DFT results

With TM, we obtain for MoIr3 [P6_3/mmc] a DOS within ~0.4 eV of E_F of 0.646 states/eV per atom.